DFT results

Hf$_5$Te$_4$(110) deposited on indium monoselenide (0001) (P$\bar{6}$m2) by r²SCAN+rVV10 (remark: this method failed a lab check: work of separation) -> work of interfacial separation 0.488 J m-2
P4/mmm MnPd(001) on R-3m CuAlO2(01-12) by r²SCAN+rVV10 (remark: this method failed a lab check: work of separation) -> work of interfacial separation 1.46 J m-2
BaGeS$_3$ (P2$_1$/c) by HSE06 with spin-orbit coupling where it matters, at 300 K -> HSE06 electron DOS mass 3.03 m0
LaPt$_2$(111) deposited on silver(111) by r²SCAN+rVV10 -> work of interfacial separation 2.21 J m-2, minimum interfacial distance 2.80 Å, contact potential -1.11 eV
Bi$_3$Se$_4$(0001)/lead selenide (111) by r²SCAN+rVV10 with HSE06 band edges (remark: this method failed a lab check: a barrier's change between two metals on one substrate) -> p-type barrier height -0.146 eV
ScPt$_3$(111) deposited on lithium peroxide (0001) by r²SCAN+rVV10 (remark: this method failed a lab check: work of separation) -> work of interfacial separation 1.78 J m-2
magnesium pyrovanadate (010) grown on Y$_2$MoO$_6$(110) by r²SCAN+rVV10 with HSE06 band edges -> valence band offset ΔE$_v$ (positive if lower in the substrate) -1.04 eV, conduction band offset ΔE$_c$ (positive if lower in the substrate) -0.148 eV
Bi$_2$Se$_3$O$_{10}$(110) grown on hexagonal molybdenum disulfide (0001) by r²SCAN+rVV10 with HSE06 band edges -> valence band offset ΔE$_v$ (positive if lower in the substrate) -2.25 eV, conduction band offset ΔE$_c$ (positive if lower in the substrate) 0.991 eV
dihafnium silicide (001) deposited on TiW(100) [bcc (100)] by r²SCAN+rVV10 -> work of interfacial separation 4.76 J m-2, minimum interfacial distance 2.54 Å, contact potential 1.03 eV
interface between Bi$_3$Ba and a-HfO$_2$ by DFT-r2SCAN (remark: a learned potential made the glass) -> work function of the separated electrode 2.38 eV, unrelaxed W$_{sep}$ 1.53 J m-2
nickel subsulfide (10$\bar{1}$1) deposited on LiGa(100) by r²SCAN+rVV10 -> work of interfacial separation 1.71 J m-2, minimum interfacial distance 2.34 Å, contact potential 1.00 eV
rock-salt niobium nitride (100)/iridium trifluoride (11$\bar{2}$0) by r²SCAN+rVV10 with HSE06 band edges (remark: this method failed a lab check: a barrier's change between two metals on one substrate) -> n-type barrier height 2.31 eV, p-type barrier height 0.918 eV
trinickel silicide (100) deposited on copper zinc germanium sulfide (001) by r²SCAN+rVV10 (remark: this method failed a lab check: work of separation) -> work of interfacial separation 2.65 J m-2
silicon(100) grown on tantalum oxynitride (111), coincidence cell 2 by r²SCAN+rVV10 with HSE06 band edges -> valence band offset ΔE$_v$ (positive if lower in the substrate) 2.14 eV, conduction band offset ΔE$_c$ (positive if lower in the substrate) 0.182 eV
tungsten disilicide (110) deposited on Zr$_2$Ni(110), coincidence cell 2 by r²SCAN+rVV10 -> work of interfacial separation 4.07 J m-2, minimum interfacial distance 2.72 Å, contact potential 0.832 eV
molybdenum monocarbide (10$\bar{1}$0) deposited on monoclinic alumina(100) by r²SCAN+rVV10 (remark: this method failed a lab check: work of separation) -> work of interfacial separation 1.12 J m-2